Simulation summary

crystal & symmetry & functional & remark & result \\
\hline
TiGeO$_4$ & Cmmm & DFT (r2SCAN) & - & elongation of the crystal's equilibrium form 1.32; flatness of the Wulff polyhedron 1.36; largest {hkl} Wulff area fraction 26 %; surface energy weighted by Wulff facet area fractions 1.14 J m⁻²; E$_f$ of a 5 nm nanoparticle -2.464 eV per atom; sphericity (Wulff construction) 0.914 \\
La$_3$Nb$_8$O$_{24}$ & C2/m & r2SCAN+rVV10 & with most of the surface rearranged & elongation of the crystal's equilibrium form 1.05; flatness of the Wulff polyhedron 1.01; largest {hkl} Wulff area fraction 29 %; surface energy weighted by Wulff facet area fractions 1.215 J m⁻²; E$_f$ of a 5 nm nanoparticle -3.046 eV per atom; sphericity (Wulff construction) 0.93 \\
SrZrSi2O7 & P21/c & r2SCAN+rVV10 & with most of the surface rearranged & elongation of the crystal's equilibrium form 1.18; flatness of the Wulff polyhedron 1.09; largest {hkl} Wulff area fraction 32 %; surface energy weighted by Wulff facet area fractions 1.29 J m⁻²; E$_f$ of a 5 nm nanoparticle -3.245 eV per atom; sphericity (Wulff construction) 0.904 \\
Mn$_3$Nb$_6$O$_{11}$ & P$\bar{3}$m1 & r2SCAN+U & - & elongation of the crystal's equilibrium form 1; flatness of the Wulff polyhedron 1.24; surface energy weighted by Wulff facet area fractions 1.48 J m⁻² \\